Computed values

| formula | method | remark | result |
|---|---|---|---|
| reaction Mo(CH2CHCH2)Cp(CO)2* + O* → Mo(cyclo[CCHCHCHCH])(CH2CHCH2)(CO)2* + OH* on Mo(321) | harmonic transition-state theory on r2SCAN+rVV10//rev-vdW-DF2 | the same calculation in rev-vdW-DF2 missed its lab check on barriers; the barrier may be far too high, as the path may not begin at the reactant's lowest pose | log10 of the forward rate coefficient in s⁻¹ per surface site at 200 °C, for unit coverages of the reactants -21.1; log10 of the forward rate coefficient in s⁻¹ per surface site at 300 °C, for unit coverages of the reactants -15.0; log10 of the forward rate coefficient in s⁻¹ per surface site at 400 °C, for unit coverages of the reactants -10.8; log₁₀(k_−1/s⁻¹), reverse step, per site with θ = 1 for each reacting adsorbate, T = 300 °C -18.6 |
| elementary step CCCO* + * → C2* + CO* on Ru(10-15) | harmonic transition-state theory on rev-vdW-DF2 | this method missed its lab check on barriers | log10 of the forward rate constant in s⁻¹ at 200 °C 10.9; log10 of the forward rate constant in s⁻¹ at 300 °C 11.3; log10 of the forward rate constant in s⁻¹ at 400 °C 11.6; log₁₀(k_−1/s⁻¹), reverse step, per site with θ = 1 for each reacting adsorbate, T = 300 °C 2.3 |